Compound	Space group	Theory	Density of states at the Fermi level [per eV per atom]
Sr2Al7Ge	P4mm, tetragonal	DFT (r2SCAN)	0.31
ScHf2Ni9	R-3m, rhombohedral	DFT (r2SCAN)	0.81
Y6Ir2Te3Se	C2/m, monoclinic	r²SCAN+rVV10	0.33
PdCu2AgAu	C2/m, monoclinic	DFT (r2SCAN)	0.29
Hf2V4Ga3C3	C2/c	DFT (r2SCAN)	0.46
Mn17Si2C4	P2_1/m, monoclinic	DFT (r2SCAN)	0.50
La2ZnSi	Fm-3m, cubic	DFT (r2SCAN)	0.56
Sc3Rh4Sn	R-3m, rhombohedral	DFT (r2SCAN)	0.76
TmCuGe	P6_3/mmc, hexagonal	DFT (r2SCAN)	0.26
Ca2MnPd9	P4/mmm, tetragonal	DFT (r2SCAN)	0.74
Ca2Au5Zn4	Immm	DFT (r2SCAN)	0.34
Bi2SbTe3	P-3m1, trigonal	r²SCAN+rVV10	0.016
Ca3Pd2Ge4	C2/m, monoclinic	DFT (r2SCAN)	0.42
Sc4S3	Cmmm, orthorhombic	DFT (r2SCAN)	0.47
zirconium tin carbide MAX phase	-	DFT (r2SCAN)	0.39
ThCr2Si2-type SmCo2Si2	-	DFT (r2SCAN)	0.46
LaMgAg2In2	P-3m1, trigonal	DFT (r2SCAN)	0.59
MgAg4	I4/m, tetragonal	DFT (r2SCAN)	0.27
Y2Ni7	P63/mmc	DFT (r2SCAN)	0.82
La5Rh3	P-1	DFT (r2SCAN)	0.71
Mg4In3	I4/mmm	DFT (r2SCAN)	0.36
CaIn6Bi	Cmmm, orthorhombic	DFT (r2SCAN)	0.50
Hf2Au6In	C2/m, monoclinic	DFT (r2SCAN)	0.24
cementite-type tricobalt carbide	-	DFT (r2SCAN)	0.82
ErCo9Si2	I4_1/amd, tetragonal	DFT (r2SCAN)	0.80
TiTaN	Pnma	DFT (r2SCAN)	0.28
Ba3Pt2Sb4	C2/m, monoclinic	r²SCAN+rVV10	0.27
MgAu10	C2/m, monoclinic	DFT (r2SCAN)	0.26
La6Co2Pt	P-31m, trigonal	r²SCAN+rVV10	0.91
Zr3Zn2	P4/mmm, tetragonal	DFT (r2SCAN)	0.55
CdGeBi2	I-42d, tetragonal	r²SCAN+rVV10	0.066
Sc6Ru5Zn	Immm	DFT (r2SCAN)	0.49